vapor-phase elimination of atomic F from CH2F to give CH2
functional: CCSD(T)//ωB97X-D3(BJ)
remark: not checked against measurements
bond dissociation energy (BDE) at 0 K: 5.08 eV

bare W(110), reaction Hf(NMe2)4 → C8H23HfN4* + H* (by C-H scission; Hf(NMe2)4 = tetrakis(dimethylamido)hafnium) at a full inhibitor layer of butyl(dimethylamino)dimethylsilane (bound by SiMe2(nBu)(NMe2) → SiC8H20N* + ½ H2; 2.0 per nm²), less one molecule per cell,, 1.48 nm² cell
functional: r2SCAN+rVV10
remark: not checked against measurements
transition-state level, with the zero of energy at the separated reactants: -0.17 eV
activation barrier relative to the adsorbed state: 0.70 eV
change in transition-state energy due to the inhibitor (inhibited − uninhibited, most favorable site on each): 3.45 eV

amorphous Si4O5N2, one Ne atom
functional: PBE0-D3(BJ) on r2SCAN+rVV10 geometries
remark: not checked against measurements; a learned potential made the glass
median over 5 cells of the minimum solution energy (relative to the free gas, negative if bound): -0.07 eV

substitutional tungsten impurity on a host site 2.3 Å below the stepped (10-15) face of ruthenium
functional: rev-vdW-DF2
signed vertical distance of W above the clean slab's top atoms: -2.25 Å
off-site displacement of W: 0.04 Å
d_min(W–Ru): 2.53 Å
W Bader charge: 0.90 e
largest shift in a host atom's position: 0.04 Å